Simulation summary

Within ωB97M-V//r2SCAN+rVV10, an inhibitor layer of ethanol (bound by EtOH → C2H5O* + H*, opening a bond of the surface) on methylated amorphous SiO2 with 2.8 Si-CH3/nm² and 1.4 OH/nm² (model of SiOCH) (surface cell area 1.45 nm²) (remark: r2SCAN+rVV10 missed its lab check on layers' densities and losses; one patch of a glass that a learned potential made; sensitive to the site; the slab may have a lower form; this layer may not form) is found to have a reaction energy per molecule for raising the grafting density from 0 to 0.7 nm⁻² of -1.29 eV, a reaction energy per molecule for raising the grafting density from 0.7 to 1.4 nm⁻² of -0.96 eV, a reaction energy per molecule for raising the grafting density from 1.4 to 2.1 nm⁻² of -0.55 eV, a reaction energy per molecule for raising the grafting density from 2.1 to 2.8 nm⁻² of -0.63 eV, a reaction energy per molecule for raising the grafting density from 2.8 to 3.4 nm⁻² of -0.72 eV and a reaction energy per molecule for raising the grafting density from 3.4 to 4.1 nm⁻² of -0.31 eV.
atomic O adsorbed on clean Ta(110) (coverage of 0.81 nm⁻²) was studied in RPA@PBEsol//r2SCAN+rVV10 (remark: not checked against measurements), where its E_ads (negative for stable adsorption) equals -7.45 eV.
ethylcyclopentadienyl adsorbates on iridium (111) (supercell area of 1.61 nm²) was studied in RPBE//rev-vdW-DF2 (remark: not checked against measurements; a forced packing, past saturation), where its E_form per adsorbate (mean, 4.3 nm⁻², reference states CH4(g), H2(g)) equals 9.12 eV.
P on N's site in wurtzite AlN in P63mc (neutral, 1e20 defects/cm³, averaged over directions) was studied in r2SCAN + T-matrix and Boltzmann transport (remark: this method missed its lab check), where its relative decrease in lattice thermal conductivity κL at 300 K equals 45 % and its additional thermal resistivity at 300 K equals 2.4 m K/kW.